{"compound": "MoN(CO)2(a) → Mo(CO)2(a) + N(a) on the Mo(110) facet", "method": "optB88-vdW//rev-vdW-DF2", "remark": "the same calculation in rev-vdW-DF2 missed its lab check", "activation energy (Ea) relative to the adsorbed reactant state [eV]": 0.74}
{"compound": "underdense amorphous InGaZnO4 of density 5.53 g/cm³", "system": "O atom (bonded to 2 In and 1 Zn; 3.66 Å from the defect) at an O vacancy (charge +2; the missing O was bonded to 1 Ga and 3 Zn; nearest metals Ga at 2.3 Å, Zn at 2.6 Å, Zn at 3.1 Å, Zn at 3.5 Å and Ga at 3.6 Å)", "method": "r2SCAN", "remark": "such values missed their lab check; a learned potential made the glass", "¹⁷O C_Q [MHz]": 3.02, "EFG asymmetry parameter η": 0.31}